First-principles data

According to r²SCAN, Mg5CuAg3 [P-31m] has a volumetric mass density of 5.28 g cm⁻³, an energy relative to the most stable decomposition products of 31 meV atom⁻¹, a cohesive energy Ec of 2.48 eV per atom and a DOS at EF of 0.27 per eV per atom.